First-principles data

Compound & Symmetry & Theory & Formation enthalpy [eV/atom] \\
\hline
Th2O2S & P-3m1 & DFT (r2SCAN) & -3.3 \\
NpTh3O8 & I-43m & DFT (r2SCAN) & -4.1 \\
La16Ni7VO24F16 & P1 & r2SCAN+U & -3.4 \\
Zn12Cd11BO23N & R3 & B3LYP & -1.3 \\
MgAl2Te4 & R-3m & optB88-vdW & -0.6 \\
ZrSiSb & P4/nmm & vdW-DF-cx & -0.7 \\
SnIn4Mg & P-6m2 & r2SCAN+rVV10 & 0.0 \\
BeZn2CdS4 & I-42m & r2SCAN+rVV10 & -1.0 \\
CaY15In15SiO48 & P1 & DFT (r2SCAN) & -2.8 \\
Hf8ON2 & C2/m & r2SCAN+rVV10 & -1.3 \\
In3CaGeN5 & C222_1 & DFT (r2SCAN) & -0.3 \\
AlGaMo & Cmcm & DFT (r2SCAN) & -0.3 \\
Sn5Cu3Ir2Hf4Sc & C2 & DFT (r2SCAN) & -0.6 \\
Ag3GeO4 & P-43n & DFT (r2SCAN) & -0.8 \\
W8LiSi16N32 & Cm & DFT (r2SCAN) & -1.1 \\
Pb31Se32S & C2/m & HSEsol & -0.5 \\